Crystal; Symmetry; Case; Theory; Remark; Defect formation energy [eV]
tetragonal Ca-Zn compound CaZn11; #141; neutral missing zinc atom (site 1 of 3), 24-atom cell, Ca-rich; PBEsol; -; 0.6
Ir2ZnGa; P4/mmm; neutral Zn-on-Ga antisite, 32-atom cell, from the pure elements; PBEsol; -; 0.7
Ga2AlPAs2; C2; neutral As vacancy (site 3 of 4), 48-atom cell, from the pure elements; PBEsol+D3(BJ); doubtful: it includes the strain energy of another functional's geometry; 3.6
Si4C; Imm2; neutral Si vacancy (site 5 of 5), 30-atom cell, C-rich; LDA; doubtful: it includes the strain energy of another functional's geometry; 2.7
tetragonal BaNiRuGe2 (barium nickel ruthenium germanide); #119; neutral antisite germanium on the nickel sublattice, 25-atom cell, from the pure elements; r2SCAN+rVV10; -; 1.8
tetragonal Ba-Al-Sn compound BaAl2Sn2; #129; neutral antisite tin on the aluminum sublattice (4-fold site), 30-atom cell, from the pure elements; r²SCAN; -; 0.1
Ti3Al2; R-3m; neutral C interstitial, 35-atom cell, Ti-rich; r²SCAN; -; -0.4
tetragonal Mo-Pt-In compound MoPt12In3; #123; neutral missing indium atom (site 2 of 2), 32-atom cell, from the pure elements; rVV10; -; 2.4